DFT results

When a (11-20) slab of Al1 As3 Ga1 In1 [P3m1, no. 156] (4.2 Å film) is calculated with rVV10, the electron affinity (EA) is 3.74 eV. We ran HSE06@PBE on a (010) slab of Al1 Ga1 S3 [C2/m, no. 12] (3.6 Å film) and found that its electron affinity (EA) is 3.82 eV. We ran PBE+D4 on the (101) surface of stishovite (SiO2) [P42/mnm] (9.0 Å film) and found that its electron affinity (EA) is 3.37 eV. Experiment gives SiO2 (amorphous) an electron affinity of 0.9 eV (300 K, approximate). We ran HSE06@PBE on a (11-20) slab of ordered AlAs0.5Sb0.5 [R3m, no. 160] (4.2 Å film) and found that its electron affinity (EA) is 3.40 eV.